Simulation summary

## a-InGaZnO₄ (cooling rate 3 K/ps), Zn atom (bonded to 4 O; 2.67 Å from the defect) at an O vacancy holding one H (charge +1; as H on metal; the missing O was bonded to 2 Ga and 1 Zn; nearest metals Ga at 1.8 Å, Ga at 2.0 Å, Zn at 2.7 Å, Zn at 2.9 Å and Zn at 3.2 Å)
HSE06 on r2SCAN geometries results
remark: such values missed their lab check; a learned potential made the glass
electric quadrupole interaction constant C_Q(⁶⁷Zn): 31.7 MHz

## amorphous indium zinc oxide with an atomic In:Zn ratio of 1:1, Zn atom (bonded to 3 O; to 4 O without the defect; 1.69 Å from the defect) at an O vacancy (charge 0; the missing O was bonded to 1 In and 3 Zn; nearest metals In at 1.7 Å, Zn at 1.7 Å, Zn at 1.7 Å, Zn at 2.6 Å and Zn at 3.3 Å)
LAK on r2SCAN geometries results
remark: such values missed their lab check; a learned potential made the glass
electric quadrupole interaction constant C_Q(⁶⁷Zn): -21.6 MHz

## amorphous In-Ga-Zn-O (In:Ga:Zn = 2:3:1), Zn atom (bonded to 3 O; to 4 O without the defect; 2.53 Å from the defect) at an O vacancy holding one H (charge -1; as H on metal; the missing O was bonded to 2 In, 1 Ga and 1 Zn; nearest metals In at 1.5 Å, In at 1.8 Å, In at 2.6 Å, In at 2.8 Å and Ga at 3.4 Å)
LAK on r2SCAN geometries results
remark: such values missed their lab check; a learned potential made the glass; metals trap two of the electrons, and in HSE06 such forms are almost never as stable as charge +1
electric quadrupole interaction constant C_Q(⁶⁷Zn): 51.0 MHz

## amorphous In-Zn oxide (In:Zn = 1:3), Zn atom (bonded to 4 O at 1.92 to 2.03 Å), defect-free, quenched sample 4
LAK on r2SCAN geometries results
remark: such values missed their lab check; a learned potential made the glass
electric quadrupole interaction constant C_Q(⁶⁷Zn): -14.2 MHz

## amorphous In-Ga-Zn-O (In:Ga:Zn = 10:1:1), Zn atom (bonded to 4 O; 3.88 Å from the defect) at an O vacancy (charge +2; the missing O was bonded to 3 In; nearest metals In at 1.9 Å, In at 2.2 Å, In at 2.6 Å, In at 3.5 Å and In at 3.7 Å)
DFT-r2SCAN results
remark: such values missed their lab check; a learned potential made the glass; the structure isn't a minimum in HSE06; includes a lasting rearrangement of the glass
electric quadrupole interaction constant C_Q(⁶⁷Zn): 22.6 MHz
quadrupolar asymmetry parameter η_Q: 0.32

## amorphous In-Ga-Zn-O (In:Ga:Zn = 2:1:3), Zn atom (bonded to 4 O at 1.92 to 2.13 Å) (the lower in coupling of 2 such), defect-free, quenched sample 2
r2SCAN with semicore states results
remark: such values missed their lab check; a learned potential made the glass; the sign means little, as η is near 1
electric quadrupole interaction constant C_Q(⁶⁷Zn): 26.3 MHz

## amorphous In-Ga-Zn oxide (In:Ga:Zn = 3:1:1), Zn atom (bonded to 4 O; 3.46 Å from the defect) at an O vacancy holding two H (charge 0; as two H on metals; the missing O was bonded to 1 In and 3 Zn; nearest metals Zn at 1.9 Å, Zn at 2.1 Å, In at 2.1 Å, Zn at 2.8 Å and Zn at 3.3 Å)
DFT-r2SCAN results
remark: such values missed their lab check; a learned potential made the glass
electric quadrupole interaction constant C_Q(⁶⁷Zn): 45.9 MHz
quadrupolar asymmetry parameter η_Q: 0.22

## amorphous In-Ga-Zn-O (In:Ga:Zn = 5:1:3), Zn atom (bonded to 4 O; 3.78 Å from the defect) at an O vacancy holding two H (charge 0; as two H on metals; the missing O was bonded to 2 In and 1 Zn; nearest metals In at 2.1 Å, In at 2.1 Å, Zn at 2.2 Å, In at 3.2 Å and Zn at 3.2 Å)
LAK on r2SCAN geometries results
remark: such values missed their lab check; a learned potential made the glass; the sign means little, as η is near 1
electric quadrupole interaction constant C_Q(⁶⁷Zn): 14.6 MHz

## amorphous In-Ga-Zn-O (In:Ga:Zn = 3:1:2), Zn atom (bonded to 4 O; 2.43 Å from the defect) at interstitial H (charge -1; as a hydroxyl; nearest metals Zn at 2.4 Å, Zn at 2.4 Å, In at 2.6 Å, In at 2.7 Å and In at 2.9 Å)
LAK on r2SCAN geometries results
remark: such values missed their lab check; a learned potential made the glass; the structure isn't a minimum in HSE06; it may ionize in a larger cell; metals trap two of the electrons, and in HSE06 such forms are almost never as stable as charge +1; includes a lasting rearrangement of the glass
electric quadrupole interaction constant C_Q(⁶⁷Zn): 27.5 MHz

## amorphous In-Ga-Zn oxide (In:Ga:Zn = 2:2:1), Zn atom (bonded to 4 O at 1.89 to 2.02 Å), defect-free, quenched sample 4
r2SCAN with semicore states results
remark: such values missed their lab check; a learned potential made the glass
electric quadrupole interaction constant C_Q(⁶⁷Zn): -25.0 MHz

## amorphous In-Ga-Zn oxide (In:Ga:Zn = 1:1:4), Zn atom (bonded to 4 O and 1 H; to 4 O without the defect; 2.17 Å from the defect) at interstitial H (charge -1; as H on metal; nearest metals Zn at 1.7 Å, Zn at 1.8 Å, Zn at 2.2 Å, Zn at 2.7 Å and Zn at 2.9 Å)
HSE06 on r2SCAN geometries results
remark: such values missed their lab check; a learned potential made the glass; usually not the lowest form at this charge
electric quadrupole interaction constant C_Q(⁶⁷Zn): 16.8 MHz

## amorphous In-Ga-Zn oxide (In:Ga:Zn = 1:2:1), Zn atom (neighbours O at 1.88, 1.99, 2.05 and 2.10 Å; nearest metal Ga at 2.92 Å; 3.76 Å from the defect) at interstitial H (charge +1; as a hydroxyl; nearest metals Ga at 2.4 Å, Ga at 2.4 Å, Ga at 2.7 Å, Ga at 2.8 Å and Ga at 3.2 Å)
DFT-r2SCAN results
remark: such values missed their lab check; a learned potential made the glass; includes a lasting rearrangement of the glass
electric quadrupole interaction constant C_Q(⁶⁷Zn): -22.6 MHz
quadrupolar asymmetry parameter η_Q: 0.82